DFT results

crystal & symmetry & case & theory & remark & formation energy E$_{f}$ [eV] \\
\hline
MoLa$_{2}$MgO$_{6}$ & R$\bar{3}$ & neutral oxygen vacancy, 30-atom host supercell, chemical potentials taken from the elemental phases & PBEsol & - & 5.42 \\
GeTe & - & neutral germanium vacancy in a sheet, in the tellurium-rich limit, using a cell of 32 atoms & PBEsol & - & 1.37 \\
Sc8Te & P-62m & neutral Sc vacancy (13-fold site), 27-atom cell, Te-rich & PET-OMAD-S (machine-learned potential) & - & 1.71 \\
ZrAuGaSn & Pmmm & neutral Au vacancy, 32-atom cell, from the pure elements & HSE06 & doubtful: it includes the strain energy of another functional's geometry & 1.07 \\
WTiMo2S8 & P3m1 & neutral S vacancy (site 7 of 8), 36-atom cell, from the pure elements & r2SCAN & doubtful: it includes the strain energy of another functional's geometry & 3.11 \\
V3Pd4 & P6/mmm & neutral Pd-on-V antisite, 28-atom cell, Pd-rich & SevenNet-0 (machine-learned potential) & - & -0.34 \\
AuCu3-type Al$_{3}$Pu & - & neutral plutonium vacancy, in the plutonium-rich limit, using a cell of 32 atoms & AM05 & not the ground state; doubtful: it includes the strain energy of another functional's geometry & 2.82 \\
AlAuS$_{2}$ & R$\bar{3}$m & neutral argon interstitial, 64-atom host supercell, chemical potentials taken from the elemental phases & MS1 & doubtful: it includes the strain energy of another functional's geometry & 2.96 \\